{"formula": "RuCl2(CO)3(ad) + SiH3(ad) → RuCl(CO)3(ad) + SiH3Cl(ad) on RuSi(110) (CsCl prototype, Ru/Si termination)", "xc": "rev-vdW-DF2", "remark": "a lower path, on which other bonds change too, may exist; a much lower path may exist", "Ru-Cl bond length in the transition state (breaking bond) [Å]": 2.58, "Cl-Si bond length in the transition state (forming bond) [Å]": 3.11, "ν_imag of the transition state (magnitude, slab frozen) [cm⁻¹]": 127, "net Bader charge of the adsorbate at the transition state [e]": -0.61, "zero-point energy correction to the forward activation energy [eV]": -0.02}
{"formula": "surface reaction Zn(C2H5)(ads) + RuCl4(ads) → Zn(C2H5)Cl(ads) + RuCl3(ads) on Ru(0001)", "xc": "rev-vdW-DF2", "remark": "DFT didn't follow the whole path; a reactant or product has no intact minimum", "Ru-Cl bond length in the transition state (breaking bond) [Å]": 2.28, "Zn-Cl bond length in the transition state (forming bond) [Å]": 3.59, "ν_imag of the transition state (magnitude, slab frozen) [cm⁻¹]": 11, "net Bader charge of the adsorbate at the transition state [e]": -0.64, "zero-point energy correction to the forward activation energy [eV]": -0.02}
{"formula": "surface decomposition of RuCl3* to RuCl2* + Cl* on the Al termination of RuAl(100)", "xc": "rev-vdW-DF2", "Ru-Cl bond length in the transition state (breaking bond) [Å]": 3.19, "ν_imag of the transition state (magnitude, slab frozen) [cm⁻¹]": 43, "net Bader charge of the adsorbate at the transition state [e]": -3.07, "zero-point energy correction to the forward activation energy [eV]": -0.01}